Simulation summary

* Sc2GeN (R-3m), neutral Ge-on-N antisite, 28-atom cell: DFT (r2SCAN) mean radial displacement of the defect's first coordination shell (positive outward) 0.241 angstrom, largest displacement of a host atom 0.275 angstrom
* SrIn2SnO6 (R-3): MACE-MPA-0 (machine-learned potential) average volume per atom 16.1 Å^3/atom
* HfTaS2Te2 (P3m1), As at the S position (next to 3 Ta), 1 in 8: rVV10 electronic DOS in a window of about ±0.4 eV centered on the Fermi energy 0.467 states/eV per atom
* Zn2ZrTi2SnO10 (Cm): rigid-ion Morse (force field) average volume per atom 12.4 Å^3/atom
* DyAl2Si2 (P-3m1), (10-11) slab, 12.6 Å film: DFT-PBEsol (remark: not the ground state) surface energy σ 0.90 J m⁻²
* TiNiAg (I4mm): MACE-MPA-0 (machine-learned potential) elastic stiffness constant C44 63.23 GPa, Poisson's ratio from the Hill-averaged bulk and shear moduli 0.332
* ZrIn2 (I41/amd), (001) slab, 13.6 Å film: DFT (LDA) electronic DOS in a window of about ±0.2 eV centered on the Fermi energy 0.419 states/eV per atom
* Pd4Cu3Sn2 (C2/m): r2SCAN+D3(BJ)-ATM electronic DOS in a window of about ±0.4 eV centered on the Fermi energy 0.317 states/eV per atom
* Ca2ScBiO6 (P21/c), Sb at the Bi position, 1 in 4: OFR2 (remark: doubtful: it includes the strain energy of another functional's geometry) ΔE_sub -2.46 eV
* La2PdAs (Cmcm), (001) slab, 8.7 Å film: DFT (r2SCAN) electronic DOS in a window of about ±0.2 eV centered on the Fermi energy 0.804 states/eV per atom
* CsHgBrCl2 (P21/m): DFT (r2SCAN) directional harmonic mean hole mass ⟨1/mh*⟩⁻¹ 1.262 mₑ
* hollandite KCr4O8, neutral Cr monovacancy, 26-atom cell: DFT (r2SCAN) electronic DOS in a window of about ±0.4 eV centered on the Fermi energy 0.240 states/eV per atom, spin polarisation in the vicinity of the Fermi level 100 %, M_tot per cell 12 μB, maximum local spin moment 1.925 μB